an isolated pair of neutral H and Pt atoms, lowest electronic state found, relative to the separate atoms by scalar-relativistic ωB97M-V (remark: not checked against measurements; lacks spin-orbit coupling, which matters here) -> energy relative to the separated atoms at R = 1 Å 4.256 eV, energy relative to the separated atoms at R = 1.1 Å 0.577 eV, energy relative to the separated atoms at R = 1.2 Å -1.564 eV, energy relative to the separated atoms at R = 1.3 Å -2.742 eV
an isolated pair of neutral O and Ag atoms, lowest electronic state found, relative to the separate atoms by scalar-relativistic PBE0 (remark: not checked against measurements) -> energy relative to the separated atoms at R = 1.8 Å -1.609 eV
Ga + Lu system (two neutral atoms in free space), lowest-lying state found, measured from the free-atom dissociation limit by scalar-relativistic CCSD(T) (remark: not checked against measurements) -> energy relative to the separated atoms at R = 1 Å 165.2 eV, energy relative to the separated atoms at R = 1.1 Å 105.2 eV, energy relative to the separated atoms at R = 1.2 Å 67.91 eV, energy relative to the separated atoms at R = 1.3 Å 44.38 eV, energy relative to the separated atoms at R = 1.4 Å 29.41 eV, energy relative to the separated atoms at R = 1.5 Å 19.78 eV
Li + Na system (two neutral atoms in free space), lowest-lying state found, measured from the free-atom dissociation limit by scalar-relativistic Hartree-Fock (remark: not checked against measurements) -> energy relative to the separated atoms at R = 0.6 Å 80.66 eV, energy relative to the separated atoms at R = 0.7 Å 48.96 eV, energy relative to the separated atoms at R = 0.8 Å 30.31 eV, energy relative to the separated atoms at R = 0.9 Å 19.37 eV, energy relative to the separated atoms at R = 1 Å 12.89 eV, energy relative to the separated atoms at R = 1.1 Å 8.999 eV
S + Nb system (two neutral atoms in free space), lowest-lying state found, measured from the free-atom dissociation limit by scalar-relativistic PBE0 (remark: not checked against measurements) -> energy relative to the separated atoms at R = 0.2 Å 11815.1 eV, energy relative to the separated atoms at R = 0.25 Å 7229.4 eV, energy relative to the separated atoms at R = 0.3 Å 4734.0 eV, energy relative to the separated atoms at R = 0.35 Å 3289.1 eV, energy relative to the separated atoms at R = 0.4 Å 2360.4 eV, energy relative to the separated atoms at R = 0.45 Å 1684.7 eV
F + Ti system (two neutral atoms in free space), lowest-lying state found, measured from the free-atom dissociation limit by scalar-relativistic LDA (remark: not checked against measurements) -> energy relative to the separated atoms at R = 0.125 Å 9874.4 eV, energy relative to the separated atoms at R = 0.15 Å 7210.1 eV, energy relative to the separated atoms at R = 0.2 Å 4154.9 eV, energy relative to the separated atoms at R = 0.25 Å 2582.4 eV, energy relative to the separated atoms at R = 0.3 Å 1713.2 eV, energy relative to the separated atoms at R = 0.35 Å 1201.6 eV
V + Kr system (two neutral atoms in free space), lowest-lying state found, measured from the free-atom dissociation limit by scalar-relativistic ωB97M-V (remark: not checked against measurements) -> energy relative to the separated atoms at R = 0.25 Å 8776.5 eV, energy relative to the separated atoms at R = 0.3 Å 5756.1 eV, energy relative to the separated atoms at R = 0.35 Å 3993.5 eV, energy relative to the separated atoms at R = 0.4 Å 2726.6 eV, energy relative to the separated atoms at R = 0.45 Å 1917.6 eV, energy relative to the separated atoms at R = 0.5 Å 1394.9 eV
Nb + Pt system (two neutral atoms in free space), lowest-lying state found, measured from the free-atom dissociation limit by scalar-relativistic Hartree-Fock (remark: not checked against measurements) -> energy relative to the separated atoms at R = 0.35 Å 10726.7 eV, energy relative to the separated atoms at R = 0.4 Å 7372.2 eV, energy relative to the separated atoms at R = 0.45 Å 5145.7 eV, energy relative to the separated atoms at R = 0.5 Å 3643.6 eV, energy relative to the separated atoms at R = 0.6 Å 1969.2 eV, energy relative to the separated atoms at R = 0.7 Å 1141.1 eV
Br + Pt system (two neutral atoms in free space), lowest-lying state found, measured from the free-atom dissociation limit by scalar-relativistic PBE0 (remark: not checked against measurements) -> energy relative to the separated atoms at R = 0.8 Å 579.4 eV, energy relative to the separated atoms at R = 0.9 Å 355.7 eV, energy relative to the separated atoms at R = 1 Å 220.0 eV
Ne + Ag system (two neutral atoms in free space), lowest-lying state found, measured from the free-atom dissociation limit by scalar-relativistic r2SCAN (remark: not checked against measurements) -> energy relative to the separated atoms at R = 1.1 Å 50.88 eV, energy relative to the separated atoms at R = 1.2 Å 32.36 eV, energy relative to the separated atoms at R = 1.3 Å 20.53 eV, energy relative to the separated atoms at R = 1.4 Å 13.05 eV, energy relative to the separated atoms at R = 1.5 Å 8.346 eV, energy relative to the separated atoms at R = 1.6 Å 5.380 eV
F + Na system (two neutral atoms in free space), lowest-lying state found, measured from the free-atom dissociation limit by scalar-relativistic r2SCAN (remark: not checked against measurements) -> energy relative to the separated atoms at R = 0.1 Å 7566.8 eV, energy relative to the separated atoms at R = 0.125 Å 5308.3 eV, energy relative to the separated atoms at R = 0.15 Å 3916.6 eV, energy relative to the separated atoms at R = 0.2 Å 2367.6 eV, energy relative to the separated atoms at R = 0.25 Å 1548.6 eV, energy relative to the separated atoms at R = 0.3 Å 1045.8 eV
Cr + Y system (two neutral atoms in free space), lowest-lying state found, measured from the free-atom dissociation limit by scalar-relativistic ωB97M-V (remark: not checked against measurements) -> energy relative to the separated atoms at R = 1.2 Å 42.17 eV, energy relative to the separated atoms at R = 1.3 Å 25.98 eV, energy relative to the separated atoms at R = 1.4 Å 15.88 eV, energy relative to the separated atoms at R = 1.5 Å 9.572 eV, energy relative to the separated atoms at R = 1.6 Å 5.534 eV, energy relative to the separated atoms at R = 1.8 Å 1.849 eV
Br + Hg system (two neutral atoms in free space), lowest-lying state found, measured from the free-atom dissociation limit by scalar-relativistic LDA (remark: not checked against measurements) -> energy relative to the separated atoms at R = 0.35 Å 9557.0 eV, energy relative to the separated atoms at R = 0.4 Å 6594.4 eV, energy relative to the separated atoms at R = 0.45 Å 4650.1 eV, energy relative to the separated atoms at R = 0.5 Å 3307.6 eV, energy relative to the separated atoms at R = 0.6 Å 1763.0 eV, energy relative to the separated atoms at R = 0.7 Å 1018.5 eV
Sc + Xe system (two neutral atoms in free space), lowest-lying state found, measured from the free-atom dissociation limit by scalar-relativistic Hartree-Fock (remark: not checked against measurements) -> energy relative to the separated atoms at R = 2 Å 8.173 eV, energy relative to the separated atoms at R = 2.2 Å 4.596 eV, energy relative to the separated atoms at R = 2.4 Å 2.688 eV, energy relative to the separated atoms at R = 2.6 Å 1.656 eV, energy relative to the separated atoms at R = 2.8 Å 1.090 eV, energy relative to the separated atoms at R = 3 Å 0.759 eV
isolated neutral Ta–Ta atom pair, lowest-lying state found, measured from the free-atom dissociation limit by scalar-relativistic Hartree-Fock (remark: not checked against measurements) -> energy relative to the separated atoms at R = 0.4 Å 10111.7 eV, energy relative to the separated atoms at R = 0.45 Å 7052.7 eV, energy relative to the separated atoms at R = 0.5 Å 4959.2 eV, energy relative to the separated atoms at R = 0.6 Å 2517.2 eV, energy relative to the separated atoms at R = 0.7 Å 1344.8 eV, energy relative to the separated atoms at R = 0.8 Å 757.4 eV
Ge + Mo system (two neutral atoms in free space), lowest-lying state found, measured from the free-atom dissociation limit by scalar-relativistic CCSD(T) (remark: not checked against measurements) -> energy relative to the separated atoms at R = 0.45 Å 2849.1 eV, energy relative to the separated atoms at R = 0.5 Å 2101.9 eV, energy relative to the separated atoms at R = 0.6 Å 1104.6 eV, energy relative to the separated atoms at R = 0.7 Å 619.8 eV, energy relative to the separated atoms at R = 0.8 Å 372.8 eV, energy relative to the separated atoms at R = 0.9 Å 234.7 eV
Na + Al system (two neutral atoms in free space), lowest-lying state found, measured from the free-atom dissociation limit by scalar-relativistic PBE0 (remark: not checked against measurements) -> energy relative to the separated atoms at R = 0.1 Å 10695.5 eV, energy relative to the separated atoms at R = 0.125 Å 7512.9 eV, energy relative to the separated atoms at R = 0.15 Å 5555.8 eV, energy relative to the separated atoms at R = 0.2 Å 3321.1 eV, energy relative to the separated atoms at R = 0.25 Å 2108.8 eV, energy relative to the separated atoms at R = 0.3 Å 1396.2 eV
Sc + In system (two neutral atoms in free space), lowest-lying state found, measured from the free-atom dissociation limit by scalar-relativistic LDA (remark: not checked against measurements) -> energy relative to the separated atoms at R = 0.7 Å 577.5 eV, energy relative to the separated atoms at R = 0.8 Å 348.8 eV, energy relative to the separated atoms at R = 0.9 Å 221.7 eV, energy relative to the separated atoms at R = 1 Å 146.0 eV, energy relative to the separated atoms at R = 1.1 Å 97.94 eV, energy relative to the separated atoms at R = 1.2 Å 66.25 eV
Si + Os system (two neutral atoms in free space), lowest-lying state found, measured from the free-atom dissociation limit by scalar-relativistic ωB97M-V (remark: not checked against measurements) -> energy relative to the separated atoms at R = 0.6 Å 830.1 eV, energy relative to the separated atoms at R = 0.7 Å 490.0 eV, energy relative to the separated atoms at R = 0.8 Å 301.2 eV
Sc + Cr system (two neutral atoms in free space), lowest-lying state found, measured from the free-atom dissociation limit by scalar-relativistic Hartree-Fock (remark: not checked against measurements) -> energy relative to the separated atoms at R = 0.5 Å 972.6 eV, energy relative to the separated atoms at R = 0.6 Å 539.7 eV, energy relative to the separated atoms at R = 0.7 Å 294.4 eV, energy relative to the separated atoms at R = 0.8 Å 173.8 eV, energy relative to the separated atoms at R = 0.9 Å 109.1 eV, energy relative to the separated atoms at R = 1 Å 70.12 eV
F + Si system (two neutral atoms in free space), lowest-lying state found, measured from the free-atom dissociation limit by scalar-relativistic CCSD(T) (remark: not checked against measurements) -> energy relative to the separated atoms at R = 0.35 Å 860.4 eV, energy relative to the separated atoms at R = 0.4 Å 608.6 eV, energy relative to the separated atoms at R = 0.45 Å 444.6 eV, energy relative to the separated atoms at R = 0.5 Å 335.3 eV, energy relative to the separated atoms at R = 0.6 Å 207.6 eV, energy relative to the separated atoms at R = 0.7 Å 132.0 eV
Ti + V system (two neutral atoms in free space), lowest-lying state found, measured from the free-atom dissociation limit by scalar-relativistic CCSD(T) (remark: not checked against measurements) -> energy relative to the separated atoms at R = 1.2 Å 19.32 eV, energy relative to the separated atoms at R = 1.3 Å 10.22 eV, energy relative to the separated atoms at R = 1.4 Å 4.364 eV
an isolated pair of neutral Ca and Ba atoms, lowest electronic state found, relative to the separate atoms by scalar-relativistic MP2 (remark: not checked against measurements; the basis may hold a barely bound electron too tightly) -> energy relative to the separated atoms at R = 0.6 Å 1061.5 eV
Zn + Hf system (two neutral atoms in free space), lowest-lying state found, measured from the free-atom dissociation limit by scalar-relativistic Hartree-Fock (remark: not checked against measurements) -> energy relative to the separated atoms at R = 0.35 Å 7641.2 eV, energy relative to the separated atoms at R = 0.4 Å 5134.4 eV, energy relative to the separated atoms at R = 0.45 Å 3581.4 eV, energy relative to the separated atoms at R = 0.5 Å 2567.2 eV, energy relative to the separated atoms at R = 0.6 Å 1376.2 eV, energy relative to the separated atoms at R = 0.7 Å 747.3 eV